| crystal | case | theory | remark | shortest bond from adsorbate Mo to surface Al [Å] | shortest bond from adsorbate Br to surface Al [Å] | shortest bond from adsorbate O to surface Al [Å] | longest Mo-Br bond length within the adsorbate [Å] | longest Mo-O bond length within the adsorbate [Å] |
|---|---|---|---|---|---|---|---|---|
| MoO2Br2 adsorbed on the Mo(110) surface precovered with 14.3 × 10^14 Al atoms/cm² | periodic surface cell of 1.12 square nanometres | rev-vdW-DF2 | an adsorbed state may be short-lived; it may split as it lands | 2.51 | 2.58 | 1.80 | 2.67 | 2.09 |